DFT results

crystal & space group & case & functional & remark & isotropic ²⁷Al hyperfine coupling a [MHz] & axial ²⁷Al hyperfine coupling b (A∥ = a + 2b) [MHz] \\
\hline
alpha-Al2O3 & R-3c & Fe on Al's site, charge -2, spin 3/2, about C3 symmetry, nucleus: Al with 6 O at 1.80 to 2.09 Å, 2.76 Å from the atom with the most spin, mean of 3 alike & PBEsol on HSE06 geometries & the isotropic part lacks core polarization & -0.89 & 0.89 \\